First-principles data

r²SCAN ΔSCF on r²SCAN+rVV10 geometries predicts that an N atom (in N2O; bonded to N, and to C of the surface) of reacted N2O (turned into CH3N2O (with CH3 from the slab, on Si)) on CH3–Si(111) with 100% coverage of the atop sites (adsorption density 0.87 nm⁻²) (remark: not checked against measurements; other products may be lower) has an initial-state N 1s CLS vs N bonded to N in N2O(g) of -1.07 eV.